PBE+U predicts that Cs2MnO2 (Ibam) has a mean atomic volume of 24.9 Å3/atom.
rSCAN gives ordered Sn0.5Ge0.5Sb2Se4 (P2/m, no. 10) (remark: doubtful: it includes the strain energy of another functional's geometry) a ΔHf of -0.06 eV/atom.
DFT (r2SCAN) gives LaLuTa2O8 (P2, no. 3) (using the YLuTa2O8 cell parameters) an average electron effective mass of 1.77 m_0.
DFT (PBEsol) gives ordered CsGeCl1.5Br1.5 (Cm, no. 8) (remark: doubtful) a mean clamped-ion dielectric constant of 8.592 and a direction-averaged n(0) of 2.931.
DFT (PBE) gives Pt2CuAl5 (Pm) a N(E) within ~0.2 eV of EF of 0.300 states/eV per atom.
DFT (r2SCAN) predicts that TiZr2NbSi4 (Pmmm, no. 47) (remark: doubtful: it includes the strain energy of another functional's geometry) has a ΔHf of -0.47 eV/atom.
DFT (r2SCAN) gives In3Hg5O4 (C2/m, no. 12) (at p = 5 GPa) a N(E) within ~0.4 eV of EF of 0.301 states/eV per atom.
DFT (PBEsol) gives W2MoO9 (P4/mmm, no. 123) (at p = 10 GPa) a N(E) within ~0.4 eV of EF of 0.095 states/eV per atom.
SevenNet-0 (machine-learned potential) gives NbTaMo2 (Fm-3m) (-3% biaxial strain in the (001) plane) a mean atomic volume of 16.7 Å3/atom.
PBE+D4 gives MgCd2ZnO4 (Pm) (+1.6% biaxial strain in the (100) plane) an average electron effective mass of 0.15 m_0.
DFT (PBEsol) gives α-aluminium trifluoride (using the GaF3 cell parameters) an elastic modulus C33 of 155.9 GPa, an elastic modulus C44 of 80.58 GPa, a Poisson's ratio (Voigt–Reuss–Hill average) of -0.218, a longitudinal wave velocity of the polycrystalline aggregate of 5.859 km s⁻¹, a transverse acoustic velocity vT in polycrystalline form of 4.499 km s⁻¹ and a Debye temperature from elastic constants of 628.9 K.
LAK predicts that La4Y2O9 (C2/m, no. 12) (+3% equibiaxial strain in (001)) has an average electron effective mass of 1.52 m_0.